Calculated properties

| Crystal | Space group | System | Functional | Remark | Result |
|---|---|---|---|---|---|
| V2N | P-31m | Na migration by the vacancy mechanism, on V's site, paired with a vacancy of V | optB86b-vdW on r2SCAN geometries | not checked against measurements; activation energies built on it missed their lab check | migration barrier in all three dimensions 3.18 eV; maximum saddle-point energy of the dopant-moving jumps, with the lowest dopant–vacancy pair as zero 1.57 eV |
| an O vacancy with added 2 H near the interface of Al2O3 on Ge(001) | - | 0.4 Å into the amorphous Al2O3 from interface 1, the upper (001) face of Ge against Al2O3 | HSE | one site in one model; its rebonding leaves an atom further out short of a bond | total spin magnetisation in charge state +2 0.00 μB |
| the reaction HCOOH* → COOH* + H* on Mo(321) precovered with 6.3 Br per nm² | - | 1.11 nm² cell | RPBE//rev-vdW-DF2 | the reactant is unbound in this method, so this means little | activation barrier relative to the adsorbed reactant 0.19 eV |
| monoclinic zirconium dioxide | P2<sub>1</sub>/c | Sc-Y pair (Sc<sub>Zr</sub>–Y<sub>Zr</sub>), charge -1, spin 1/2, about C1 symmetry, nucleus: O with 1 Sc at 2.15 Å, 1 Zr at 2.18 Å and 1 Y at 2.36 Å, with the most spin | HSE | this charge is never the stable one | smallest-magnitude principal value of the ¹⁷O hyperfine tensor 82.6 MHz; principal component of A(¹⁷O) with the second-largest magnitude 83.3 MHz; largest-magnitude principal value of the ¹⁷O hyperfine tensor -291 MHz; core contribution to the ¹⁷O Fermi contact term 106 MHz |
| MgO | Fm-3m | F on O's site next to a vacancy of Mg, charge +1, spin 1, about Cs symmetry, nucleus: O with 5 Mg at 2.13 to 2.24 Å, 2.96 Å from the atom with the most spin | HSE | HSE06, which gave the structure, may spread the hole too far | smallest-magnitude principal value of the ¹⁷O hyperfine tensor 31.8 MHz; principal component of A(¹⁷O) with the second-largest magnitude 33.0 MHz; largest-magnitude principal value of the ¹⁷O hyperfine tensor -132 MHz; core contribution to the ¹⁷O Fermi contact term 46.4 MHz |
| 3C-SiC | F-43m | N on C's site next to a vacancy of C, 3C polytype, charge 0, Cs symmetry | HSE06 at r2SCAN's lattice | - | mean N–Si distance (defect N to 3 Si neighbours) 1.797 Å |
| an As vacancy with added S near the interface of Al2O3 on cation-terminated In0.5Ga0.5As(001) | - | 2.0 Å into the In0.5Ga0.5As from interface 1, the upper cation-terminated (001) face of In0.5Ga0.5As against Al2O3 | HISS | one site in one model; includes a wider rearrangement of the stack; not checked against measurements | passivation reaction energy (negative if exothermic) exchanging atoms with orthorhombic S8 (Fermi level at mid-gap of In0.5Ga0.5As) -2.57 eV; passivation reaction energy (negative if exothermic) from H2S, releasing H2 (Fermi level at mid-gap of In0.5Ga0.5As) -2.07 eV |
| aqueous cleavage of the Si-Si bond of Si(OH)3-SiH2CH3 (a cluster model of carbon-doped silicon) by water | - | 3 further explicit waters, in pure water, associative path | ωB97M-V/SMD//B3LYP-D4 | this method missed its lab check | Gibbs free energy barrier at 25 °C (largest rise from the reactants or any preceding minimum) 122.5 kJ mol⁻¹; log10 of the reaction rate per bond in 1/s from the Eyring equation for pure water at 25 °C -8.7 |
| Ti-O bond breaking by HCl(aq) in TiO<sub>2</sub> modeled as a Ti(OH)<sub>2</sub>F-OTi(OH)<sub>3</sub> cluster | - | 3 further explicit waters, etchant at 1 mol/L, its parts already together, a path on which the metal first binds the new group | ωB97M-V/SMD//B3LYP-D4 | this method missed its lab check; includes the metal's uptake of water; the metal may hold too few waters; forms with a further bridge, which can be much lower, were left out | E<sub>elec</sub>(RC) rel. to isolated reactants -119.1 kJ mol⁻¹; relative electronic energy of TS1 (Ti–Cl bond forming, separated reactants = 0) -69.3 kJ mol⁻¹; ΔE<sub>el</sub> of the intermediate vs. separated reactants (scissile bond intact, new non-aqua ligand on the metal) -107.9 kJ mol⁻¹; relative electronic energy of TS2 (Ti-O scission, separated reactants as zero) -78.0 kJ mol⁻¹; ΔE<sub>elec</sub> of the product complex vs. separated reactants -85.5 kJ mol⁻¹ |
| Si dangling-bond defect backed by Ge, O and Si, one each, near the interface of HfO<sub>2</sub>/SiO<sub>2</sub> on Si<sub>0.75</sub>Ge<sub>0.25</sub>(001) strained to Si | - | 0.6 Å into the Si0.75Ge0.25 from interface 1, the upper (001) face of Si0.75Ge0.25 against SiO2, total charge 0, reaction: Si-H + H2S → Si-SH + H2 | HISS | one path at one site in one model; the molecule starts bonded to another atom; an end point may not be fully relaxed; the reactants have a lower arrangement; the products have a lower arrangement; not checked against measurements | energy change of the reaction (products minus reactants) 1.23 eV |
| GaMe3 adsorbed on Ge(110), with one H on each top Ge atom | - | coverage 0.74 per nm², intact | ωB97M-V//r2SCAN+rVV10 | not checked against measurements | adsorption energy, defined as E(adsorbate/surface) − E(surface) − E(free adsorbate) -0.45 eV |
| zinc-blende ZnS | F-43m | Al-vacancy pair (Al<sub>Zn</sub>–Vac<sub>Zn</sub>), charge -1, atom: S with 3 Zn at 2.26 Å, 2.2 Å from the defect | r²SCAN | - | S Bader charge q (ground state) -0.89 e; change in S Bader charge relative to the perfect crystal 0.05 e |
| non-crystalline Ga-Zn oxide of metal composition Ga:Zn = 5:1 | - | O atom (bonded to 2 Ga and 1 Zn; 3.77 Å from the defect) at interstitial H (charge +1; as a hydroxyl; nearest metals Ga at 2.4 Å, Ga at 2.5 Å, Ga at 2.5 Å, Zn at 3.0 Å and Ga at 3.1 Å) | r²SCAN | not checked against measurements; a learned potential made the glass; without the cell's charged background, about 0.2 eV higher per unit of positive charge; with the core hole its sign may differ | initial-state O 1s binding energy relative to the average for oxygen in the defect-free film 0.01 eV; change in the atom's initial-state O 1s binding energy on introducing the defect 0.07 eV |
| α-cristobalite SiO<sub>2</sub>(101) with OSiMe3 and OH coverages of 2.4 and 2.4 nm⁻² | - | C atom (in a molecule with no bond to the surface; bonded to 3 H and Hf) of intact adsorbed Hf(MeCp)2Me(OMe), coverage 0.61 per nm² | r2SCAN+rVV10 | one of several forms of this termination | shortest C–H bond length 1.09 Å; d<sub>max</sub>(C–H) 1.10 Å; C–Hf bond length 2.26 Å; Δz above the uppermost heavy atom of the adsorbate-free surface 2.9 Å |
| bare anatase TiO2(101) | - | ordered monolayer of the phosphonic acid C11H23O3P (R-PO(OH)2 → RPO3H* + H*, R = undec-10-enyl, H* on a surface anion), 5.17 molecules per nm², 2 per cell | r2SCAN+rVV10 on rev-vdW-DF2 geometries | not checked against measurements; protons moved, so the layer isn't quite the equation's product | ΔE<sub>rxn</sub> per molecule (vs uncoated surface + gas, negative if favourable) -2.86 eV |
| Sn_W–H_ad complex in free-standing monolayer 2H-WS<sub>2</sub> | - | - | rev-vdW-DF2 | the same atoms are lower as another defect; not checked against measurements | formation energy when neutral (from α-Sn, H2 gas and bcc W) 5.57 eV |
| a free-standing (110) film of 6 cation layers cut from rutile (P42/mnm) TiO2 | - | 2×1 cell, bare, doped with 1 Hf for Ti per 38 Å² cell, dopants in the second cation layer | one-shot HSE06 on r2SCAN+rVV10 orbitals and geometries | not checked against measurements; one-shot gaps come out too wide in this compound; the k-mesh can miss a band edge | dopant-side electron affinity 4.63 eV; χ (surface far from the dopants) 4.35 eV; calculated energy band gap (counting any surface states) 3.95 eV |
| In adatom on Au(100) | - | - | transition-state theory on PBEsol with r2SCAN+rVV10's prefactor | the same calculation in r2SCAN+rVV10 missed its lab check on barriers | single-path hopping rate in the most favourable direction at 25 °C 43000 s⁻¹; single-path hopping rate in the most favourable direction at 100 °C 1.6e+06 s⁻¹; single-path hopping rate in the most favourable direction at 250 °C 9.5e+07 s⁻¹; single-path hopping rate in the most favourable direction at 400 °C 9.3e+08 s⁻¹ |
| near-interfacial Si-site C in the SiO<sub>2</sub>/4H-SiC(11-20) system | - | 3.8 Å into the 4H-SiC from interface 1, at a site bonded to 4 C | HSE | one site in one model | total spin magnetisation in charge state 0 0.00 μB; minimum bond length at the C atom (C–C bond), charge state 0 1.662 Å; IAO-based partial atomic charge on C at total charge 0 -0.76 e |
| non-crystalline Ga-Zn oxide of metal composition Ga:Zn = 1:2 | - | O atom (bonded to 1 Ga and 3 Zn; 2.63 Å from the defect) at interstitial H (charge -1; as H on metal; nearest metals Zn at 1.6 Å, Zn at 1.7 Å, Zn at 2.3 Å, Zn at 2.5 Å and Ga at 2.9 Å) | r²SCAN | not checked against measurements; a learned potential made the glass; usually not the lowest form at this charge; without the cell's charged background, about 0.2 eV higher per unit of positive charge; with the core hole its sign may differ | initial-state O 1s binding energy relative to the average for oxygen in the defect-free film -0.17 eV; change in the atom's initial-state O 1s binding energy on introducing the defect -0.34 eV |
| amorphous In-Ga-Zn oxide (In:Ga:Zn = 4:2:3) | - | 12 O atoms (those within 4 Å of the defect) at an O vacancy (charge +2; the missing O was bonded to 1 In, 1 Ga and 1 Zn; nearest metals In at 2.3 Å, Zn at 2.7 Å, Zn at 2.7 Å, Ga at 3.2 Å and Ga at 3.4 Å) | r²SCAN | not checked against measurements; a learned potential made the glass; includes a lasting rearrangement of the glass; without the cell's charged background, about 0.2 eV higher per unit of positive charge | initial-state contribution to the mean oxygen 1s binding-energy shift from the same atoms in the absence of the defect -0.01 eV |
| non-crystalline In-Ga oxide of metal composition In:Ga = 1:2 | - | Ga atom (bonded to 4 O; 3.70 Å from the defect) at an O vacancy (charge +2; the missing O was bonded to 2 In and 1 Ga; nearest metals Ga at 2.1 Å, In at 2.2 Å, In at 2.4 Å, Ga at 2.9 Å and Ga at 3.4 Å) | LAK on r2SCAN geometries | such values missed their lab check; a learned potential made the glass; the sign means little, as η is near 1 | ⁷¹Ga QCC (C_Q) -15.3 MHz |
| bare W(110) surface | - | surface W atom (bonded to H and 10 W; level with the adsorbate-free surface's top heavy atom; one of 2 alike) beside reacted HI (split into I (on W) and H (on W)), coverage 0.88 per nm² | RPBE ΔSCF on r2SCAN+rVV10 geometries | its lab check passed, but had no case like this; other products may be lower | W 4f7/2 binding energy (referenced to the Fermi level, calibrated to one measured line) 31.20 eV; XPS chemical shift of W 4f7/2 from the substrate component -0.19 eV |
| antipolar orthorhombic (Pbca) ZrO2 with S on 3.12% of the anion sites | - | stress-free, Zr32O62S2 cell | HSE06 on r2SCAN+rVV10 geometries | not checked against measurements | energy relative to the polar orthorhombic Pca2_1 phase -17.4 meV per formula unit |
| clean Si(001)-2×1, strained by +1.5% in its plane | - | neutral P atom on Si's site, 2.44 nm² cell | HSE06-D3(BJ)//r2SCAN+rVV10 | its electronic state is in doubt; its k-points omit Γ, so the gap may be too wide; the reference's carrier lies at the surface, so it depends on that one's depth | calculated gap of the thin slab with its surface states (with P in the fourth atomic layer (between the dimer rows)) 0.13 eV; highest occupied level of the slab (with P in the fourth atomic layer (between the dimer rows), relative to vacuum) -4.88 eV; lowest unoccupied level of the slab (with P in the fourth atomic layer (between the dimer rows), relative to vacuum) -4.75 eV; calculated gap of the thin slab with its surface states (with P in the fourth atomic layer (under a dimer row)) 0.27 eV; highest occupied level of the slab (with P in the fourth atomic layer (under a dimer row), relative to vacuum) -4.93 eV; lowest unoccupied level of the slab (with P in the fourth atomic layer (under a dimer row), relative to vacuum) -4.66 eV |
| HZO (HfZrO<sub>4</sub>) | Pc | Ga-La pair (Ga<sub>Hf</sub>–La<sub>Zr</sub>), polar orthorhombic phase, Hf and Zr in alternate (001) planes, charge -1, spin 1/2, about C1 symmetry, nucleus: Zr with 7 O at 2.05 to 2.30 Å, 2.15 Å from the atom with the most spin | r2SCAN on HSE06 geometries | this charge is never the stable one; the isotropic part lacks core polarization; in a test radical the isotropic part was over 25% off the all-electron value | anisotropic component (A∥ − A<sub>iso</sub>)/2 of the ⁹¹Zr hyperfine tensor -0.38 MHz |
| hexagonal La2O3 | P-3m1 | vacancy of O next to interstitial H, charge -3, spin 1, on the O site with 4 La at a mean 2.39 Å, about C3v symmetry, nucleus: O with 4 La at 2.34 to 2.43 Å, 2.39 Å from the atom with the most spin, mean of 6 alike | r2SCAN on HSE06 geometries | not fully relaxed; in a test radical the isotropic part was over 25% off the all-electron value | isotropic ¹⁷O HFCC -2.04 MHz; electron–nuclear dipolar coupling constant T for ¹⁷O (A∥ = A<sub>iso</sub> + 2T) -0.97 MHz |
| reaction Al(N(CH3)2)(Cp)* → Al(Cp)* + N(CH3)2* on Al/Cu-terminated θ-CuAl2(101) | - | - | r2SCAN+rVV10//rev-vdW-DF2 | the same calculation in rev-vdW-DF2 missed its lab check | activation barrier relative to the adsorbed reactant 0.40 eV |
| tetragonal AlInP<sub>2</sub> | P-4m2 | Zn-for-Al substitution, in the growth that favours it most, with chemical potentials relative to the elements of -0.2 eV for Zn and -1.1 eV for Al | r2SCAN with HSE06 band edges | not checked against measurements | defect formation energy of the 0 charge state for E<sub>F</sub> at the valence band edge 1.00 eV; defect formation energy of the -1 charge state for E<sub>F</sub> at the valence band edge 1.11 eV; formation energy (E<sub>F</sub> = E<sub>g</sub>/2) -0.03 eV |
| amorphous In-Ga-Zn oxide (In:Ga:Zn = 1:3:6) | - | O atom (bonded to 1 Ga and 3 Zn; 2.86 Å from the defect) at an O vacancy holding one H (charge -1; as H on metal; the missing O was bonded to 4 Zn; nearest metals Zn at 1.6 Å, Zn at 1.8 Å, Zn at 1.8 Å, Zn at 2.3 Å and Zn at 3.1 Å) | r²SCAN | such values missed their lab check; a learned potential made the glass; metals trap two of the electrons, and in HSE06 such forms are almost never as stable as charge +1 | C_Q(¹⁷O) 2.62 MHz; EFG asymmetry parameter η 0.13 |
| reaction Si<sub>2</sub>Cl<sub>6</sub>* → 2 SiCl<sub>3</sub>* on Co/Si-terminated CoSi(100) precovered with 3.4 CO per nm² | - | 1.17 nm² cell | optB88-vdW//rev-vdW-DF2 | the same calculation in rev-vdW-DF2 missed its lab check on clean surfaces' barriers; only an estimate, as no saddle converged | activation barrier relative to the adsorbed reactant 0.92 eV; E<sub>TS</sub>(covered) − E<sub>TS</sub>(clean), both relative to the gas phase 1.17 eV |
| bimolecular oxidative-addition reaction between RhH(PF<sub>3</sub>)<sub>3</sub>(g) and CH<sub>4</sub>(g) producing RhH<sub>2</sub>(CH<sub>3</sub>)(PF<sub>3</sub>)<sub>3</sub>(g) | - | - | transition-state theory with Eckart tunneling on ωB97M-V//ωB97X-D3(BJ) | this method missed its lab check on rates; may be far slower at low pressure | log10 of the reaction efficiency k/k<sub>coll</sub> at 100 °C in the high-pressure limit -15.7; log10 of the reaction efficiency k/k<sub>coll</sub> at 200 °C in the high-pressure limit -13.2; log10 of the reaction efficiency k/k<sub>coll</sub> at 300 °C in the high-pressure limit -11.5; log10 of the reaction efficiency k/k<sub>coll</sub> at 400 °C in the high-pressure limit -10.3 |